[Cr(H₂O)₆]³⁺(aq) + C₂H₄NO₂⁻(aq) ⇌ [Cr(C₂H₄NO₂)(H₂O)₄]²⁺(aq) + 2 H₂O (ligand, in any protonation state: glycinate) was studied in r²SCAN-D4/SMD//B3LYP-D4 with no outer waters (remark: the same calculation in ωB97M-V/SMD missed its lab check; the method's mean absolute error on like measurements is 8.8 log units), where its log₁₀ K_bind (25 °C) equals 24.0. HI on Si-terminated MnP-type RhSi(011), axes b < a < c was studied in rev-vdW-DF2 (remark: this method missed its lab check on binding energies; some starts fell apart, so it may be short-lived), where its harmonic-oscillator adsorption free energy at 10 Pa, 200 °C equals 0.59 eV, its harmonic-oscillator adsorption free energy at 10 Pa, 300 °C equals 0.80 eV and its harmonic-oscillator adsorption free energy at 10 Pa, 400 °C equals 1.01 eV. Within transition-state theory on HSE06-D3(BJ)//r²SCAN+rVV10, the reaction GeCl4 → GeCl3* + Cl* on Ge(100)-(2×1):H with one H per dimer atom (1.28 nm² cell, gas at 10 Pa) (remark: r2SCAN+rVV10 missed its lab check on sticking probabilities; from a constrained structure, not a true saddle; the product can fall back, so it assumes a further step that takes 1 s; with estimated vibrations) is found to have a base-10 logarithm of the per-site net rate in s⁻¹ at 150 °C, assuming no competing reactions of -7.2, a base-10 logarithm of the per-site net rate in s⁻¹ at 250 °C, assuming no competing reactions of -5.7, a base-10 logarithm of the per-site net rate in s⁻¹ at 350 °C, assuming no competing reactions of -5.2 and a base-10 logarithm of the per-site net rate in s⁻¹ at 450 °C, assuming no competing reactions of -6.0. Within harmonic transition-state theory on r²SCAN+rVV10//rev-vdW-DF2, the reaction NH3* → NH2* + H* on Ru(0001) precovered with 9.8 CH per nm² (1.02 nm² cell) (remark: the same calculation in rev-vdW-DF2 missed its lab check on clean surfaces' barriers; the barrier may be too high, as the path starts above the reactants' lowest state; any barrier to entering the layer is left out) is found to have a decadic logarithm of the reactive sticking coefficient at 300 °C in the absence of blocking by the layer of -3.3. An inhibitor layer of 3-hexyne (bound by hexyne + H* → C6H11*) on non-crystalline SiO₂ with 4.1 surface OH groups per square nanometer (1.45 nm² cell) was studied in rev-vdW-DF2//r²SCAN+rVV10 (remark: r2SCAN+rVV10 missed its lab check on layers' densities and losses; one patch of a glass that a learned potential made; the slab has a lower form; this layer may not form), where its number of molecules per unit area at saturation (until sites run out or further molecules gain over 0.7 eV less than the first) equals 3.4 molecules per nm². Within scalar-relativistic r²SCAN, a single gas-phase pair of neutral H and Li atoms (lowest electronic state found, the interaction energy over the bare nuclei's repulsion) (remark: not checked against measurements) is found to have a screening function Φ(R = 1.2 Å) of -0.0430. Within HSE06-D3(BJ)//r²SCAN+rVV10, the reaction Si-H* + MoCp2H2 → Si-MoH(C5H5)2* + H2 (MoCp2H2 = bis(cyclopentadienyl)dihydridomolybdenum) on Si(100)-(2×1), with one H on each dimer atom (1.18 nm² cell) (remark: r2SCAN+rVV10 missed its lab check on barriers) is found to have a transition-state energy relative to the adsorbed state of 1.60 eV and an ETS − E(separated reactants) of 0.96 eV. SiCl4 adsorbed on zinc-blende ZnS(110), with one H2S for each top Zn, a third of them split into SH and H (coverage 0.82 per nm², intact) was studied in rev-vdW-DF2//r²SCAN+rVV10 (remark: not checked against measurements), where its adsorption energy (negative if bound) equals -0.35 eV. W (single atom) / free-standing 1L h-BN with one V_B was studied in r²SCAN+rVV10 (remark: not checked against measurements; assumes that the spin changes freely; leaving the opening costs more), where its penetration barrier through the sheet from the landing site equals 1.48 eV. The reaction Zr(NMe2)4 → C8H23N4Zr* + H* (by C-H scission, on the surface's metal atoms; Zr(NMe2)4 = tetrakis(dimethylamido)zirconium) at a full inhibitor layer of butanethiol (bound by BuSH → C4H9S* + ½ H2; 5.6 per nm²) on clean (100) surface of TiN (1.78 nm² cell) was studied in optB88-vdW//r²SCAN+rVV10 (remark: not checked against measurements; from a constrained structure, not a true saddle; the inhibitors move aside, over an unknown barrier; the reference layer relaxed to a lower form), where its ETS − E(separated reactants) equals 4.31 eV, its transition-state energy relative to the adsorbed state equals 5.06 eV and its transition-state destabilization by the inhibitor (positive if raised), inhibited minus uninhibited surface at their respective best sites equals 6.30 eV. B on As's site in zinc-blende GaAs in F-43m (charge -2, atom: B with 4 Ga at 2.08 Å, part of the defect) was studied in PBEsol ΔSCF on r²SCAN geometries (remark: such values missed their lab check, which had only other elements; one k-point can split like atoms by about 0.3 eV), where its B 1s core-level shift with respect to B_Ga in the 0 charge state equals -2.95 eV. Within DFT (PBEsol), O at the coincidence interface of Cu(111) with C-terminated 3C-SiC(-1-1-1) (one solute atom per 0.72 nm², matched at 13:9 surface cells, rotated by 13.9°, SiC strained by -1.4% and -1.4%) (remark: not checked against measurements; an idealized interface, with no sites tried inside the SiC) is found to have a solute trapping energy at the most stable trap site relative to an interstitial site in bulk Cu, negative if trapped of -1.13 eV.